| formula | symmetry | case | theory | remark | result |
|---|---|---|---|---|---|
| amorphous In-Ga oxide (In:Ga = 1:2) | - | Ga atom (bonded to 5 O; to 4 O without the defect; 2.44 Å from the defect) at an O vacancy holding two H (charge +2; as one H on metal and a hydroxyl; the missing O was bonded to 1 In and 2 Ga; nearest metals Ga at 1.9 Å, In at 2.2 Å, Ga at 2.5 Å, Ga at 2.8 Å and Ga at 3.6 Å) | LAK on r2SCAN geometries | such values missed their lab check; a learned potential made the glass | ⁷¹Ga quadrupolar coupling constant C_Q -16.6 MHz |
| amorphous In-Ga-Zn oxide (In:Ga:Zn = 4:2:3) | - | Ga atom (bonded to 5 O; 3.76 Å from the defect) at an O vacancy holding one H (charge -1; as H on metal; the missing O was bonded to 2 In and 1 Ga; nearest metals In at 1.8 Å, In at 1.8 Å, Ga at 2.1 Å, In at 3.1 Å and Ga at 3.2 Å) | r2SCAN | not checked against measurements; a learned potential made the glass; it may ionize in a larger cell; metals trap two of the electrons, and in HSE06 such forms are almost never as stable as charge +1; without the cell's charged background, about 0.2 eV higher per unit of positive charge; with the core hole its sign may differ | initial-state Ga 1s core-level binding energy shift relative to the Ga average in the defect-free film -0.27 eV; initial-state Ga 1s core-level binding energy shift relative to the same atom in the defect-free structure -0.01 eV |
| V_O defect in amorphous In-Zn oxide, In/Zn = 1/3 | - | - | DD-PBE0 | a learned potential made the glass; not checked against measurements | standard deviation among samples of the long-range migration barrier measured from the deepest site, charge +2 0.18 eV |
| the gas-phase ligand exchange MoCp2Cl2 + AlH3 → MoHCpCl2 + AlH2Cp | - | - | transition-state theory with Eckart tunneling on ωB97M-V//ωB97X-D3(BJ) | not checked against measurements; a lower saddle may exist; needs a change of spin, so may be far slower; another path, which needs no crossing of spins, may set the rate | log10 of the high-pressure rate constant k$_∞$ (cm³ molecule⁻¹ s⁻¹) on the triplet potential energy surface at T = 100 °C -17.0; log10 of the high-pressure rate constant k$_∞$ (cm³ molecule⁻¹ s⁻¹) on the triplet potential energy surface at T = 200 °C -16.3; log10 of the high-pressure rate constant k$_∞$ (cm³ molecule⁻¹ s⁻¹) on the triplet potential energy surface at T = 300 °C -15.8; log10 of the high-pressure rate constant k$_∞$ (cm³ molecule⁻¹ s⁻¹) on the triplet potential energy surface at T = 400 °C -15.5 |
| OH-terminated amorphous InGaZnO$_4$ (6.9 OH nm⁻²) | - | those unreacted O-H bonds that were held in place (5 per cell) around the step O-H* + SiH3(NiPr2) → O-SiH3* + HNiPr2, simulation cell of 1.2 nm² | finite-field PBEsol | not checked against measurements; one small patch, and a learned potential made the glass; each bond is taken as a local mode | sum of the infrared intensities of their stretching vibrations before the step, for light polarized along the surface normal 70 km/mol |
| •N≡Ga3 dangling bond with the N replaced by S, near the interface of HfO$_2$ on GaN(0001) | - | in the GaN, 1.2 Å away from interface 2 with HfO$_2$, nitrogen face (000$\bar{1}$) | HISS | one site in one model; not checked against measurements | passivation reaction energy (negative if exothermic) exchanging atoms with orthorhombic S8 and N2 molecules (Fermi level at mid-gap of GaN) -1.21 eV |
| silver interstitial close to the amorphous Al$_2$O$_3$/amorphous InGa$_3$Zn$_2$O$_8$ interface | - | 1.5 Å inward from interface 2 in amorphous InGa$_3$Zn$_2$O$_8$, bonded to 4 O at q = +3 and to 3 O + 1 Zn at q = +1 | HISS | one site in one model; shallow levels aren't counted; includes a wider rearrangement of the stack; the defect moves or rebonds away from this site | energetically favored charge state with the Fermi level at the top of the valence band of amorphous InGa$_3$Zn$_2$O$_8$ 3 e; charge state of lowest formation energy at the conduction band minimum of amorphous InGa$_3$Zn$_2$O$_8$ 1 e |
| α-cristobalite SiO$_2$(101) surface with 4.9 single silanol groups per nm² | - | N atom (in ClH2NOV; bonded to 2 H and V; donating an H bond to O) of the adsorbed product of the step O-VOCl2* + NH3 → O-VOCl(NH2)* + HCl (earlier: VOCl3 binds at O-H and loses Cl as HCl), coverage 0.61 × 10¹⁴ cm⁻² | r2SCAN ΔSCF on r2SCAN+rVV10 geometries | its lab check passed, but had no case like this; the product may have lower forms | N 1s binding energy (referenced to the vacuum level of the adsorbate-free surface, calibrated to one measured line) 404.17 eV |
| amorphous Ga2O3 | - | O atom (bonded to 3 Ga; 3.16 Å from the defect) at an O vacancy (charge +2; the missing O was bonded to 2 Ga; nearest metals Ga at 2.5 Å, Ga at 2.9 Å, Ga at 3.2 Å, Ga at 3.4 Å and Ga at 3.6 Å) | LAK on r2SCAN geometries | such values missed their lab check; a learned potential made the glass; includes a lasting rearrangement of the glass | ¹⁷O quadrupole coupling C_Q (eQV_zz/h) 6.63 MHz |
| HfO2 | Pca21 | Ta on Hf's site next to Zr on Hf's site, charge -1, spin 1, about C1 symmetry, nucleus: O with 2 Hf at 2.11 to 2.15 Å, 1 Ta at 2.18 Å and 1 Zr at 2.24 Å, 2.18 Å from the atom with the most spin | HSE06 | the electron may be partly the host's own | Fermi contact hyperfine coupling a$_{iso}$ of ¹⁷O 0.43 MHz; electron–nuclear dipolar coupling constant T for ¹⁷O (A∥ = A$_{iso}$ + 2T) 2.29 MHz; eQV_zz/h at the ¹⁷O nucleus -1.70 MHz; asymmetry of the EFG tensor 0.74; site spin magnetisation (Voronoi-cell integration) 0.079 electrons; PAW-sphere p spin population of the atom 0.016 electrons |
| 3C-SiC | - | Al$_{Si}$–Al$_{Si}$ pair, most stable geometry for each charge state | HSE06 | not checked against measurements | thermodynamic transition level ε(0/-1) relative to the valence band maximum at a hydrostatic volumetric strain of -1.5% 0.155 eV; thermodynamic transition level ε(0/-1) relative to the valence band maximum at a hydrostatic volumetric strain of +1.5% 0.147 eV; defect level (0/-1) above E$_v$ with -2% biaxial strain in the (001) plane, in the energetically preferred orientation 0.149 eV; defect level (0/-1) above E$_v$ with +2% biaxial strain in the (001) plane, in the energetically preferred orientation 0.056 eV; thermodynamic transition level (0/-1) relative to the valence band maximum, uniaxial stress along [110] giving -1% strain, energetically preferred orientation 0.130 eV; thermodynamic transition level (0/-1) relative to the valence band maximum, uniaxial stress along [110] giving +1% strain, energetically preferred orientation 0.131 eV |
| rutile TiO2 | P42/mnm | Ni on Ti's site, charge -1, spin 1/2, about C2h symmetry, nucleus: O with 2 Ti at 1.87 to 2.02 Å and 1 Ni at 1.91 Å, 1.91 Å from the atom with the most spin, mean of 4 alike | PBEsol on HSE06 geometries | - | Fermi contact hyperfine coupling a$_{iso}$ of ¹⁷O -10.2 MHz; electron–nuclear dipolar coupling constant T for ¹⁷O (A∥ = A$_{iso}$ + 2T) -0.40 MHz; eQV_zz/h at the ¹⁷O nucleus -5.44 MHz; site spin magnetisation (Voronoi-cell integration) -0.002 electrons |
| zincblende Si$_{0.5}$Ge$_{0.5}$ | - | V$_{Si}$ center, chemically ordered alloy, total spin moment of 1 μ_B in the +1 charge state and 0 μ_B in the 0 charge state | HSE06 + one-dimensional multiphonon theory | the spin is unsure; a lower electronic state was found; such values missed their lab check badly, and real capture can be far faster | direct NMP hole capture cross section, 450 K, charge state 0 2.7e-14 cm² |
| NiCl$_2$(10$\bar{1}$4) with a single extra NiCl$_2$ formula unit | - | reaction Ni* + 2 Cl* + HNMe2(g) → NiCl(NMe2)(g) + HCl(g) at the added Ni atom (originally bonded to 4 Cl), cell area 1.44 nm² | rev-vdW-DF2//r2SCAN+rVV10 | r2SCAN+rVV10 missed its lab check on which materials etch; its electronic state is in doubt | energy of the overall reaction per atom removed 1.59 eV |
| Al$_7$BN$_8$ | Cm, monoclinic | Co$_{Al}$ center, ordered alloy, 4b site with 4 N nearest neighbors at an average distance of 1.90 Å, under the growth conditions most favorable for the defect, Δμ_Co = 0 eV and Δμ_Al = -2.23 eV relative to the elemental phases | r2SCAN with HSE06 band edges | the host itself is unstable; the chemical potentials are unsure; the defect may not keep this charge in a larger cell; an unsure finite-size correction; not checked against measurements | E$_f$(q = +4, E$_F$ = E$_{VBM}$) -0.01 eV |
| Langmuir–Hinshelwood step cyclo[C(O)CHCH$_2$CHCHCHCHCH](a) + O(a) → cyclo[C(O)CCH$_2$CHCHCHCHCH](a) + OH(a) over Rh(100) | - | - | harmonic transition-state theory on optB88-vdW//rev-vdW-DF2 | the same calculation in rev-vdW-DF2 missed its lab check on barriers | log10 of the site-normalized forward rate constant in s⁻¹ at unit coverages, 200 °C 2.7; log10 of the site-normalized forward rate constant in s⁻¹ at unit coverages, 300 °C 4.4; log10 of the site-normalized forward rate constant in s⁻¹ at unit coverages, 400 °C 5.6; log10(k$_{rev}$/s⁻¹) at 300 °C, per site at unit coverages 8.8 |
| Ge dangling bond (backed by two Ge and one Si) with added SH near the interface of SiO2 on relaxed Si0.25Ge0.75(001) | - | located in Si$_{0.25}$Ge$_{0.75}$, interface 2 at a distance of 0.5 Å | HSE06 | one site in one model; the site was built around H, so may be tight; a lower structure may be missing; its depth differs with its charge; not checked against measurements | dissociation energy into the defect plus a free SH radical (positive if bound), charge 0 conserved 2.36 eV; SH dissociation energy to the free SH radical, Fermi level at the valence-band edge of Si$_{0.25}$Ge$_{0.75}$ 2.36 eV; energy to remove the bound SH as a free radical, with E$_F$ at mid-gap of Si$_{0.25}$Ge$_{0.75}$ 1.95 eV; binding energy (positive if bound) relative to a free SH radical, Fermi level at the CBM of Si$_{0.25}$Ge$_{0.75}$ 1.54 eV |
| bare WC(0001), ending in W | - | ordered monolayer of the thiol C12H26S (R-SH → RS* + ½ H2, R = dodecyl) | BEEF-vdW on rev-vdW-DF2 geometries | not checked against measurements; a small difference, which magnifies errors | energy change per molecule added on taking the packing density from 3.90 to 4.55 per nm² (negative if energy is released) -1.9 eV; energy change per molecule added on taking the packing density from 4.55 to 5.47 per nm² (negative if energy is released) -0.1 eV |
| an extra Pt atom in amorphous Al2O3 | - | charge +3, Fermi level at mid-gap, mean over cells' lowest sites | DD-PBE0 on r2SCAN geometries | not checked against measurements; a learned potential made the glass | solution energy relative to a free Pt atom 0.19 eV |
| Mo/o-ZrO$_2$/Mo stack in short circuit ((001)-oriented Pca2_1 film, (110)-oriented metal) | - | 8 cation planes thick, bcc Mo strained to fit the film, abrupt single-domain model, polarization counted from cubic fluorite, with 1/2 O added and 1/2 H added for each outermost cation at its top interface, polarized toward the top interface, planes counted from the interface that the polarization points away from | r2SCAN+rVV10 | not checked against measurements | mean cation Bader charge q$_{Bader}$ in cation plane 1 2.45 e; mean cation Bader charge q$_{Bader}$ in cation plane 2 2.68 e; mean cation Bader charge q$_{Bader}$ in cation plane 3 2.68 e; mean cation Bader charge q$_{Bader}$ in cation plane 4 2.68 e; mean cation Bader charge q$_{Bader}$ in cation plane 5 2.68 e; mean cation Bader charge q$_{Bader}$ in cation plane 6 2.68 e |
| amorphous Si$_3$N$_4$ with one added Au atom | - | mean of per-cell minimum-energy sites | HSE06 on r2SCAN geometries | not checked against measurements; a learned potential made the glass; charge or spin leaves the guest in some cells; the guest binds to a flaw of the glass in some cells; inside a band | (3+/2+) triple donor level above the valence band -0.02 eV |
| CoTi | Pm-3m | C migration by the interstitial mechanism, at the highest saddle for diffusion in three dimensions, C next to 3 Co and 4 Ti, host Co displaced off the lattice sites | r2SCAN | run without spin, though r2SCAN and PBEsol would make the crystal ferromagnetic | minimum C-Co distance 1.87 Å; minimum C-Ti distance 2.05 Å; C offset from the closest perfect-lattice Co position (a vacancy) 1.02 Å; jump length of C 1.95 Å |
| SnSSe (S-Sn-Se from the bottom) on PtSe$_2$ at an upper-layer sliding of 5/6 of the long cell diagonal from AbC CaB stacking | - | lateral sites named A, B, C from below, anions in upper case, cations in lower case, layers strained to a common in-plane lattice, AbC AbC at 1/3 | r2SCAN+rVV10 | not checked against measurements | interlayer sliding energy measured from the AbC AbC registry 59.79 meV per unit cell; interlayer distance between facing atomic planes 3.485 Å; electrostatic potential step Δφ across the slab (vacuum above minus below) 337.2 mV |
| ZnO (hexagonal, P63mc) with 6.25% Mo occupancy on the Zn site (2.6×10²¹ cm⁻³) | - | neutral dopant superlattice, lattice fixed at the undoped r2SCAN value, C$_s$ site, without SOC | LAK on r2SCAN geometries | not checked against measurements; another form is close in energy, and other methods may prefer it | band-center energy of the second-lowest Mo d level in the minority-spin conduction band, referenced to the VBM 4.60 eV; energy of the bottom of the second-lowest minority-spin molybdenum d level in the conduction band above the valence-band maximum 3.95 eV; second-lowest minority-spin Mo-d level in the conduction band, top edge vs. VBM 6.47 eV; filling of the second-lowest minority-spin Mo d level in the conduction band 0.0 %; Mo-projected weight of the second-lowest minority-spin Mo d level in the conduction band 61 % |